Computed values

When monoclinic AgCl6K3Tl2 (C2/m) is calculated with r2SCAN+rVV10, the electron effective mass mn* (density of states) is 0.74 m_0, the conduction band effective density of states Nc at 300 K is 1.6e+19 cm^-3, the energy separation to the next conduction band is 0.86 eV, the hole mass is 25 m_0, the valence band DOS mass is 16 m_0 and the effective valence band density of states (300 K) is 1.5e+21 cm^-3.
We ran r2SCAN on rhombohedral Ag5Cl8Na3 (R-3m) and found that its electron effective mass mn* (density of states) is 0.34 m_0, its conduction band effective density of states Nc at 300 K is 4.9e+18 cm^-3, its energy separation to the next conduction band is 1.41 eV, its hole mass is 0.86 m_0, its valence band DOS mass is 3.3 m_0 and its effective valence band density of states (300 K) is 1.5e+20 cm^-3.